DFT results

Ni2CuTe2S4 (Cm)
functional: r2SCAN+D3(BJ)
volumetric mass density: 5.967 g/cm3
average nearest-neighbor distance: 2.328 Å
lattice parameter a: 11.37 Å
lattice parameter b: 3.574 Å
length of lattice vector c: 7.764 Å
β (conventional cell): 95.20 degrees